Calculated properties

1. B20 NiSi, (100) surface plane, NiSi termination above NiSi: r²SCAN work function 4.7 eV; vs lab value: NiSi (Pnma): work function 4.84 eV (approximate value)
2. weberite-type Ag2Te2O7, (101) surface plane, a half-occupied layer of O termination above 2 O and 2 O: r²SCAN work function 7.0 eV